Calculated properties

compound & symmetry & system & theory & remark & result \\
\hline
monoclinic zirconia & P2$_1$/c & interstitial hydrogen next to a fluorine substitutional on oxygen, charge +1, spin 1/2, on the O site with 3 Zr at a mean 2.09 Å, about C1 symmetry, nucleus: O with 4 Zr at 2.17 to 2.25 Å, 2.21 Å from the atom with the most spin & r2SCAN on HSE06 geometries & this charge is never the stable one; in a test radical the isotropic part was over 25% off the all-electron value & a$_{iso}$(¹⁷O) -3.60 MHz; ¹⁷O dipolar hyperfine coupling T (A∥ = a$_{iso}$ + 2T) -3.15 MHz \\
NO adspecies on the Si termination of Mo$_5$Si$_3$(110) & - & - & RPBE//rev-vdW-DF2 & the same calculation in rev-vdW-DF2 missed its lab check & binding energy to the surface (negative if bound) -1.98 eV; ΔE$_f$ (vs. NH$_3$(g), H$_2$O(g), H$_2$(g)) 2.12 eV \\
wurtzite GaN & P63mc & B on Ga's site next to B on Ga's site, charge +1, spin 1/2, about C1 symmetry, nucleus: Ga with 4 N at 1.91 to 2.01 Å, 2.01 Å from the atom with the most spin & PBEsol on HSE06 geometries & - & nuclear quadrupole coupling constant (NQCC) of gallium-69 15.6 MHz; spin density integrated over the atom's Voronoi cell -0.001 electrons \\
zinc blende GaN with Zr on 12.5% of the cation sites and compensating vacancies on 4.17% of the cation sites & - & stress-free, one quasi-random Ga40Zr6N48 cell & HSE06 on r2SCAN+rVV10 geometries & not checked against measurements & ΔE vs. wurtzite (B4) 53.6 meV per formula unit \\
a-InGaZnO$_4$ (cooling rate 270 K/ps) & - & O atom (neighbours Ga at 1.84 Å (which has 3 O), Ga at 1.89 Å (4 O), In at 2.19 Å (5 O); 2.79 Å from the defect) at an O vacancy (charge +1; the missing O was bonded to 1 In, 1 Ga and 2 Zn; nearest metals Ga at 1.8 Å, In at 2.1 Å, Zn at 2.3 Å, Zn at 2.5 Å and In at 3.6 Å) & HSE06 on r2SCAN geometries & a learned potential made the glass; this form is never the stable one in HSE06 & l = 0 component of the spin population in the atom's PAW augmentation sphere 0.007 electrons; n$_p$↑ − n$_p$↓ within the atomic PAW sphere 0.040 electrons \\
gas-phase electron-impact dissociative ionization e + Mo(CO)2(N2) → Mo(CO)2⁺ + N2 + 2e & - & - & CCSD(T)//ωB97X-D3(BJ) & not checked against measurements; some of this molecule's thresholds have a large triples correction & thermochemical threshold E$_{th}$(0 K) 8.07 eV \\
elementary step CH$_3$NH$_2$* → CH$_2$NH$_2$* + H* at the Co/Si-terminated (110) surface of CoSi$_2$ & - & - & optB88-vdW//rev-vdW-DF2 & not checked against measurements & ΔE$_r$ (each adsorbed species calculated separately) 0.12 eV \\
amorphous oxide of In and Zn in the atomic ratio 5:1 & - & In atom (with a share of the trapped electrons; neighbours O at 2.14, 2.16, 2.20 and 2.34 Å; nearest metal In at 3.08 Å; 3.84 Å from the defect) at interstitial H (charge -1; as a hydroxyl; nearest metals In at 2.7 Å, In at 2.8 Å, In at 2.8 Å, In at 2.8 Å and In at 2.9 Å) & DFT-r2SCAN & such values missed their lab check, which had only other elements; a learned potential made the glass; metals trap two of the electrons, and in HSE06 such forms are almost never as stable as charge +1; includes a lasting rearrangement of the glass & QCC C_Q for In-115 152 MHz; asymmetry parameter η of the electric field gradient tensor 0.20 \\
a-InGaZnO (In:Ga:Zn = 2:1:2) & - & nearest metal to an H on metal at an O vacancy holding one H (charge +1) & DFT-r2SCAN & such values missed their lab check; a learned potential made the glass; some sites include a lasting rearrangement of the glass & mean absolute ⁶⁷Zn NQCC (C_Q) across 4 sites where that atom is Zn 22.0 MHz; lowest absolute value of C_Q(⁶⁷Zn) across 4 Zn-occupied sites 16.3 MHz; unsigned ⁶⁷Zn QCC (C_Q), max. over 4 Zn sites 27.7 MHz; SD (1σ) of abs(C_Q) for ⁶⁷Zn over 4 Zn sites 4.7 MHz \\
PEt3 adsorbed on bare Cu(111) & - & associative (non-dissociative) adsorption at 0.67 nm⁻² & r2SCAN+rVV10 & - & shortest P-Cu bond length between adsorbate and surface 2.26 angstrom; largest change in P–C bond distance upon adsorption -0.017 angstrom \\
the reaction cyclo[CH2CH2CH2CHCHCH]* → chd* + H* on Al-terminated γ-TiAl(110) & - & chd: 1,3-cyclohexadiene & rev-vdW-DF2 & not checked against measurements & ΔE$_r$ (each adsorbed species calculated separately) 0.28 eV \\
In$_2$O$_3$ in the amorphous phase & - & O atom (bonded to 4 In; 3.61 Å from the defect) at an O vacancy (charge +2; the missing O was bonded to 4 In; nearest metals In at 2.2 Å, In at 2.3 Å, In at 2.3 Å, In at 2.7 Å and In at 3.6 Å) & DFT-r2SCAN & not checked against measurements; a learned potential made the glass; includes a lasting rearrangement of the glass; without the cell's charged background, about 0.2 eV higher per unit of positive charge; with the core hole its sign may differ & initial-state chemical shift of the O 1s binding energy from its mean in the defect-free film 0.59 eV; change in the atom's initial-state O 1s binding energy on introducing the defect -0.07 eV \\
gas-phase reaction ScCp2Br → ScCp2 + Br & - & - & r2SCAN-D4//PBE0-D3(BJ) & not checked against measurements & bond dissociation enthalpy at 298 K 428.7 kJ mol⁻¹ \\
amorphous In-Ga-Zn oxide (In:Ga:Zn = 1:4:1) & - & O atom (bonded to 2 Ga and 1 Zn; to 1 In, 1 Ga and 2 Zn without the defect; 3.60 Å from the defect) at an O vacancy (charge 0; the missing O was bonded to 1 In and 2 Ga; nearest metals In at 1.1 Å, Ga at 1.5 Å, Ga at 3.2 Å, Ga at 3.3 Å and Ga at 3.4 Å) & DFT-r2SCAN & such values missed their lab check; a learned potential made the glass; includes a lasting rearrangement of the glass; the sign means little, as η is near 1 & ¹⁷O quadrupole coupling constant (C_Q) 5.57 MHz; asymmetry parameter η of the electric field gradient tensor 0.99 \\
polar orthorhombic Hf$_{0.5}$Zr$_{0.5}$O$_2$ with Ce substituting for 6.25% of the cations & - & biaxially strained (-3%) (001) film, one Hf$_{15}$Zr$_{15}$Ce$_2$O$_{64}$ special quasi-random supercell, monodomain state, direction 1 the long axis and direction 3 the polar axis, with P measured from fluorite & DFT (LDA) & not checked against measurements; functionals disagree widely & effective thin-film piezoelectric coefficient d$_{33}$,f (substrate-clamped, along the surface normal) -1.96 pm/V \\
zinc-blende GeSi & F$\bar{4}$3m & germanium self-interstitial, ordered alloy, charge state 0 & DFT-r2SCAN & metastable, as the same atoms form a lower defect; leaves out electrons in basins with no nucleus & Bader partial charge q on one silicon atom lying 1.3 Å from the defect center 0.06 e; Bader partial charge q on one germanium atom lying 1.3 Å from the defect center -0.04 e; 2-atom average of the Ge net atomic charge (Bader) at 2.4 Å from the defect center -0.39 e; Bader charge on a single Ge atom at 2.9 Å from the defect centre, the lower of 2 distinct values there -0.41 e; Bader charge on a single Ge atom at 2.9 Å from the defect centre, the higher of 2 distinct values there -0.35 e; 4-atom average of the Si net atomic charge (Bader) at 3.6 Å from the defect center 0.40 e \\